| Crystal | Space group | Functional | Energy of formation [eV/atom] |
|---|---|---|---|
| Li2 S2 Ti1 | #164 | r2SCAN meta-GGA | -1.42 |
| Li2Pd2O5 | P21/m | r2SCAN meta-GGA | -0.95 |
| Fe3 O10 V3 | #1 | r²SCAN+U | -2.10 |
| Ti3Mn3BP2 | P-62m | r2SCAN meta-GGA | -0.89 |